{"compound": "MoBr3 adsorbed on Si-terminated hexagonal MoSi2(10-11)", "method": "RPBE//rev-vdW-DF2", "remark": "the same calculation in rev-vdW-DF2 missed its lab check on binding energies; the surface itself rearranges; some starts fell apart, so it may be short-lived", "G_ads (harmonic), 10 Pa, 200 °C [eV]": -0.81, "G_ads (harmonic), 10 Pa, 300 °C [eV]": -0.51, "G_ads (harmonic), 10 Pa, 400 °C [eV]": -0.21}
{"compound": "Ru(chd)(CO)3 adsorbed on Al/Ru-terminated RuAl(110)", "system": "chd: 1,3-cyclohexadiene", "method": "r²SCAN+rVV10//rev-vdW-DF2", "remark": "the same calculation in rev-vdW-DF2 missed its lab check on binding energies; the slab's lower magnetic state isn't used", "G_ads (harmonic), 10 Pa, 200 °C [eV]": -2.75, "G_ads (harmonic), 10 Pa, 300 °C [eV]": -2.41, "G_ads (harmonic), 10 Pa, 400 °C [eV]": -2.08}
{"compound": "CH2CHCHCH2* on Rh(100)", "method": "RPBE//rev-vdW-DF2", "remark": "the same calculation in rev-vdW-DF2 missed its lab check on binding energies", "G_ads (harmonic), 10 Pa, 200 °C [eV]": -0.05, "G_ads (harmonic), 10 Pa, 300 °C [eV]": 0.23, "G_ads (harmonic), 10 Pa, 400 °C [eV]": 0.50}
{"compound": "NO/NiAl(100) (Al-terminated)", "method": "RPBE//rev-vdW-DF2", "remark": "the same calculation in rev-vdW-DF2 missed its lab check on binding energies", "G_ads (harmonic), 10 Pa, 200 °C [eV]": -1.93, "G_ads (harmonic), 10 Pa, 300 °C [eV]": -1.67, "G_ads (harmonic), 10 Pa, 400 °C [eV]": -1.41}